- Pt4GeSi (C2/m), at 1.5 GPa: r2SCAN electronic density of states near the Fermi level (within about 0.2 eV) 0.235 states/eV per atom